First-principles data

r2SCAN gives LuAuGe [P63mc] a shear modulus μ of 49 GPa and an elastic modulus (E) of 128 GPa.